Q: What does r2SCAN give for Cl substituting for Al at the Σ3 (112)[1-10] symmetric tilt grain boundary in CsCl-type NiAl (substituting on the most compressed Al site, one solute atom per 0.80 nm²) (remark: not checked against measurements)?
A: The solute binding energy relative to a substitutional site in bulk NiAl, negative if bound is -0.14 eV.